First-principles data

At the harmonic transition-state theory on r2SCAN+rVV10//rev-vdW-DF2 level, the reaction RuO(PhEt)* → RuO* + PhEt* on Ru(10-11) (PhEt: ethylbenzene) (remark: the same calculation in rev-vdW-DF2 missed its lab check on barriers; an adsorbate's ring lies on the surface, and has nearly left its metal) shows a log10 k$_f$(200 °C) in s⁻¹ of 9.2, a log10 k$_f$(300 °C) in s⁻¹ of 9.9 and a log10 k$_f$(400 °C) in s⁻¹ of 10.3.
At the harmonic transition-state theory on r2SCAN+rVV10//rev-vdW-DF2 level, the reaction HI* → H* + I* on Mo(110) precovered with 10.7 F per nm² (1.12 nm² cell) (remark: the same calculation in rev-vdW-DF2 missed its lab check on clean surfaces' barriers; an adsorbed state may be short-lived; the layer has a lower arrangement that the search missed; the layer rearranges into a higher form than its reference, and a lower one may exist; the saddle is mainly another motion than the bond's breaking) shows a log10 k$_f$(200 °C) in s⁻¹ of 12.4, a log10 k$_f$(300 °C) in s⁻¹ of 12.5 and a log10 k$_f$(400 °C) in s⁻¹ of 12.5.
At the harmonic transition-state theory on RPBE//rev-vdW-DF2 level, the reaction Rh(acac)(CO)2* → Rh(acac)(CO)* + CO* on Rh(111) precovered with 3.8 CO per nm² (1.57 nm² cell, acac: acetylacetonate) (remark: may be too fast, as any rise to the separated fragments isn't counted) shows a log10 k$_f$(200 °C) in s⁻¹ of 10.9, a log10 k$_f$(300 °C) in s⁻¹ of 11.2, a log10 k$_f$(400 °C) in s⁻¹ of 11.5 and a log10(reaction probability per collision from the gas) at 300 °C, site blocking by the layer ignored of -3.3.
According to harmonic transition-state theory on RPBE//rev-vdW-DF2, CCHCHCHCHC(ads) → CCHCHCHCC(ads) + H(ads) on the Ir(100) surface has a log10 k$_f$(200 °C) in s⁻¹ of 8.2, a log10 k$_f$(300 °C) in s⁻¹ of 9.1, a log10 k$_f$(400 °C) in s⁻¹ of 9.7 and a log₁₀(k_−1/s⁻¹), reverse step, per site with θ = 1 for each reacting adsorbate, T = 300 °C of 5.6.